Calculated properties

formula	case	functional	lowest Wiberg bond order from Co to the ligand's O	highest Wiberg bond order from Co to the ligand's O	lowest Wiberg bond order from Co to water	highest Wiberg bond order from Co to water
[Co(HO2)3(H2O)3]⁻(aq)	octahedral, quartet, ligand bound by 3 O, protonated at O ×3; ligand, in any protonation state: peroxide	ωB97M-V/SMD//B3LYP-D4 with no outer waters	0.21	0.28	0.11	0.12